Calculated properties

YScInN3 (P3m1, trigonal) was studied in DFT (r2SCAN), where its θD^el equals 591.2 K.